Calculated properties

crystal  method  net spin moment [μB/atom]  measured
Cu3Au-type Ni3Pt  TPSS  0.63  saturation moment per atom 0.38 μB (Cu3Au type (L1_2), ordered, annealed, ordered; extrapolated to 0 K)